| formula | system | theory | remark | result |
|---|---|---|---|---|
| CHCOH(ads) → CCOH(ads) + H(ads) on Al/Cu-terminated η2-CuAl(001) in the b < c < a axis setting | - | optB88-vdW//rev-vdW-DF2 | not checked against measurements | reaction energy (each species adsorbed separately) 0.48 eV |
| (110) MgF2 | ligand transfer F* + BCl3 → Cl* + BFCl2, which hands Cl to a top Mg atom (originally bonded to 5 F; already with 1 Cl in place of as many F), surface unit cell of 1.58 nm² | rev-vdW-DF2//r²SCAN+rVV10 | not checked against measurements; the product has a lower form | reaction energy (from the separated reactants to the separated products) 0.52 eV; desorption energy of the gaseous product 0.62 eV |
| Si0.5Ge0.5(100)-2×1 with one H saturating the dangling bond of each dimer atom | etch step (*Si)Ge(OH)3 + H2O(g) + H2O(g) → *SiH + Ge(OH)4(g) + H2O(g) (H2O breaking the last Ge-Si back bond, with a second H2O as the proton's relay; once the site has reacted with 2 H2O), Ge site with initial Ge-O bond lengths of 1.78, 1.79 and 1.80 Å and Ge-Si of 2.40 Å, cleavage of the 2.40 Å bond, 1.22 nm² surface cell | RPBE//r²SCAN+rVV10 | not checked against measurements; may include the relief of strain in an etched pit; one random arrangement of the alloy | reaction energy (from the separated reactants to the separated products) -0.66 eV; reaction energy (from the separated reactants to the adsorbed products, before desorption) -0.43 eV; desorption energy of both gaseous products -0.23 eV |
| C2H6* → 2 CH3* on Pt(111) | - | RPBE//rev-vdW-DF2 | not checked against measurements | reaction energy (each species adsorbed separately) 0.22 eV |
| reaction AlH(CH3)2* → Al(CH3)2* + H* on Al-terminated γ-TiAl(110) precovered with 17.5 Al per nm² | 1.37 nm² surface supercell | optB88-vdW//rev-vdW-DF2 | this method puts whole depositions too far uphill; an adsorbed state may be short-lived | reaction energy (each species adsorbed separately) 0.33 eV |
| the reaction MoOCl4* + SiCl3* → MoOCl3* + SiCl4* on Mo/Si-terminated tetragonal MoSi2(110) | - | optB88-vdW//rev-vdW-DF2 | this method puts whole depositions too far uphill | reaction energy (each species adsorbed separately) -0.31 eV |
| fluorinated α-Al2O3(0001), with 15.3 F per nm² | ligand transfer F* + BI3 → I* + BFI2, which hands I to a top Al atom (originally bonded to 3 O and 3 F), 1.37 nm² cell | HSE06-D3(BJ)//r²SCAN+rVV10 | not checked against measurements; a surface atom is also pulled from its site | reaction energy (from the separated reactants to the adsorbed products, before desorption) 1.46 eV |
| (01-12) InF3 | ligand transfer F* + AlCl(CH3)2 → CH3* + AlFCl(CH3), which hands CH3 to a top In atom (originally bonded to 6 F; already with 1 CH3 in place of as many F), surface unit cell of 1.17 nm² | rev-vdW-DF2//r²SCAN+rVV10 | not checked against measurements; other bonds change too | reaction energy (from the separated reactants to the separated products) -0.26 eV; reaction energy (from the separated reactants to the adsorbed products, before desorption) -1.80 eV; desorption energy of the gaseous product 1.54 eV |
| splitting of C2H5* into co-products CH3* and CH2* on the (100) face of iridium | - | rev-vdW-DF2 | not checked against measurements | reaction energy (each species adsorbed separately) -0.20 eV |
| the reaction Ti(CH3)Cl3* → TiCl3* + CH3* on Si/Ti-terminated Ti5Si3(0001) | - | rev-vdW-DF2 | this method puts whole depositions too far uphill; the program warned about an electronic state | reaction energy (each species adsorbed separately) -1.97 eV |
| the reaction Al(dmap)(CH3)* → Al(dmap)* + CH3* on Al/Ni-terminated NiAl(110) precovered with 3.2 Al(CH3) per nm² | 0.94 nm² cell, dmap: 1-dimethylamino-2-propoxide | RPBE//rev-vdW-DF2 | this method puts whole depositions too far uphill | reaction energy (each species adsorbed separately) 0.52 eV |
| a-HfO2 at a surface coverage of 6.7 OH/nm² | reaction O-H* + HfCp(NMe2)3 → O-Hf(C5H5)(NMe2)2* + HNMe2 (first ligand exchange), 1.19 nm² surface cell | rev-vdW-DF2//r²SCAN+rVV10 | not checked against measurements; one patch of a glass that a learned potential made | reaction energy (from the separated reactants to the separated products) -1.68 eV; reaction energy (from the separated reactants to the adsorbed products, before desorption) -2.21 eV; desorption energy of the gaseous product 0.53 eV |
| H2O* + O* → 2 OH* on Ru(10-15) with 8.9 O/nm² precoverage | 1.35 nm² surface supercell | RPBE//rev-vdW-DF2 | not checked against measurements; the layer rearranges into a higher form than its reference, and a lower one may exist; the search may have missed a lower arrangement of the layer | reaction energy (each species adsorbed separately) -0.20 eV |
| Ge(111), with one Cl on each top Ge atom | etch step (*Ge)3GeCl + F(g) → (*Ge)2GeClF + *Ge• (F• breaking the Ge-Ge back bond), 1.25 nm² cell | rev-vdW-DF2//r²SCAN+rVV10 | not checked against measurements | reaction energy (from the separated reactants to the product) -2.64 eV |
| SnO2 in the amorphous state | reaction Sn-O + CH3OH → Sn-OCH3 + H-O of one molecule with one Sn-O bond, representative scissile bond of 2.13 Å, attacked Sn center 6-fold coordinated by O, departing O 3-fold by Sn, angled 99° and 105° from that bond | r²SCAN on r²SCAN+rVV10 geometries | the same calculation in r2SCAN+rVV10 missed its lab check on reaction energies; a learned potential made the glass; other bonds change too; the search is unsure in glasses with a metal; the molecule falls apart with no barrier; the attacked bond doesn't fully break; includes a lasting rearrangement of the glass | reaction energy (from the free gas and the empty glass, negative if favourable) 2.32 eV |
| Si(100)-(2×1), with one F on each dimer atom | etch step (*Si)2(*SiF)SiF + NF3(g) → (*Si)(*SiF)SiF2 + *Si(NF2) (NF3 breaking the Si-Si back bond), 1.18 nm² cell | r²SCAN+rVV10 | not checked against measurements; other bonds change too | reaction energy (from the separated reactants to the product) -1.90 eV |
| β-Si3N4(0001) terminated with 6.0 NH2/nm² and 6.0 NH/nm² | etch step (*N)2(*NH)SiF + HF(g) + HF(g) → (*N)(*NH)SiF2 + *NH + HF(g) (HF breaking the Si-N back bond (to *N), with a second HF as the proton's relay), surface unit cell of 1.50 nm² | ωB97M-V//r²SCAN+rVV10 with a CCSD(T) cluster correction | not checked against measurements | reaction energy (from the separated reactants to the separated products) 0.16 eV; reaction energy (from the separated reactants to the adsorbed products, before desorption) -0.15 eV |
| ZnF2(110) surface with one added formula unit of ZnF2 | ligand transfer F* + AlCl(CH3)2 → CH3* + AlFCl(CH3), which hands CH3 to the added Zn atom (originally bonded to 5 F), surface unit cell of 1.65 nm² | ωB97M-V//r²SCAN+rVV10 | not checked against measurements; a surface atom is also pulled from its site | reaction energy (from the separated reactants to the separated products) -0.65 eV; reaction energy (from the separated reactants to the adsorbed products, before desorption) -2.69 eV; desorption energy of the gaseous product 2.04 eV |
| the reaction CH3OH* + Cl* → CH3O* + HCl* on Mo(321) precovered with 7.2 Cl per nm² | 1.11 nm² cell | optB88-vdW//rev-vdW-DF2 | not checked against measurements | reaction energy (each species adsorbed separately) 0.80 eV |
| AlN(0001)-(2×2)-Al_ad, clean surface | reaction N2H4(g) → NH2* + NH2* (dissociative adsorption; NH2 goes to the Al adatom and NH2 to the Al rest atom) at an adatom and the nearest rest atom (bare Al and bare Al), surface cell area 1.00 nm² | HSE06-D3(BJ)//r²SCAN+rVV10 | not checked against measurements | reaction energy (from the separated reactants to the product) -4.97 eV |
| SiH3N(C(CH3)(NCH3))(CH3)* → SiH2N(C(CH3)(NCH3))(CH3)* + H* step on ScSi(010) (Sc/Si termination, axes c < a < b) | - | rev-vdW-DF2 | not checked against measurements | reaction energy (each species adsorbed separately) -0.17 eV |
| SiHCH3* → CH3* + SiH* on Co/Si-terminated CoSi2(110) | - | r²SCAN+rVV10//rev-vdW-DF2 | not checked against measurements | reaction energy (each species adsorbed separately) -0.13 eV |
| cyclo[CCHCH(O)CHCH]* + * → cyclo[CCCHCH(O)CH]* + H* over Rh(100) | - | rev-vdW-DF2 | not checked against measurements | reaction energy (each species adsorbed separately) 0.12 eV |
| H-terminated InN(000-1) apart from the reaction site | reaction SiH3* + H* → SiH4(g) (recombinative desorption) at two neighbouring top atoms (N-SiH3 and N-H), 0.75 ML H coverage, 1.30 nm² surface cell | r²SCAN+rVV10 | not checked against measurements | reaction energy (to the separated products) 5.24 eV |
| reaction HfCp(NH)Cl2* → HfCpCl2* + NH* on Hf/N-terminated HfN(100) | - | RPBE//rev-vdW-DF2 | this method puts whole depositions too far uphill | reaction energy (each species adsorbed separately) 1.07 eV |
| the reaction ZrI* + H* → Zr* + HI* on Si-terminated ZrSi2(021) (axes c < a < b) | - | RPBE//rev-vdW-DF2 | this method puts whole depositions too far uphill | reaction energy (each species adsorbed separately) 2.52 eV |
| elementary step CH3C(C)CH* → CH3CC* + CH* over Al/Cu-terminated CuAl2(101) (θ phase) | - | rev-vdW-DF2 | not checked against measurements | reaction energy (each species adsorbed separately) 1.04 eV |
| reaction H2* → 2 H* on Si-terminated PtSi(011) (axes b < a < c) precovered with 15.8 Si per nm² | 1.58 nm² surface supercell | RPBE//rev-vdW-DF2 | not checked against measurements; the surface itself rearranges; the layer rearranges into a lower form than its reference; an adsorbed state may be short-lived; the search may have missed a lower arrangement of the layer | reaction energy (each species adsorbed separately) -0.97 eV |
| adsorbed Ta(CH3)3Cl splitting into adsorbed Ta(CH3)2Cl and adsorbed CH3 on the Al-terminated (110) facet of Al3Ta, precovered with 2.9 C2H5 nm⁻² | 1.4 nm² surface supercell | rev-vdW-DF2 | this method puts whole depositions too far uphill | reaction energy (each species adsorbed separately) 0.03 eV |
| elementary step CH2C(O)CHCCH* → CH2CCHCCH* + O* over Al/Ir-terminated IrAl(110) with 11.7 Al adatoms per nm² | 1.02 nm² surface supercell | RPBE//rev-vdW-DF2 | not checked against measurements; the surface itself rearranges; an adsorbed state may be short-lived | reaction energy (each species adsorbed separately) -0.57 eV |
| α-quartz SiO2(10-10) with 7.6 vicinal silanols per 100 Å² | etch step (*O)SiF3 + HF(g) + NH3(g) → *OH + NH3(g) + SiF4(g) (HF breaking the last Si-O back bond, with NH3 as the proton's relay; once the site has reacted with 2 HF), 1.31 nm² supercell | RPBE//r²SCAN+rVV10 | not checked against measurements | reaction energy (from the separated reactants to the separated products) -0.67 eV; reaction energy (from the separated reactants to the separated products, at the best site found) -0.84 eV; reaction energy (from the separated reactants to the adsorbed products, before desorption) -0.82 eV |
| organosilicate glass (SiCOH) with CH2 as a quarter of its bridges (modelled as Si32C16O48H32) | reaction Si-C + CH3OH → Si-OCH3 + H-C of one molecule with one Si-C bond, at one 1.88 Å bond picked as typical, with the attacked Si bonded to 2 O and 2 C, and the leaving C to 2 H and 2 Si at angles of 107°, 108° and 118° to the bond | r²SCAN+rVV10 | this method missed its lab check on reaction energies; the glass is a bond-switching model | reaction energy (from the free gas and the empty glass, negative if favourable) -0.54 eV |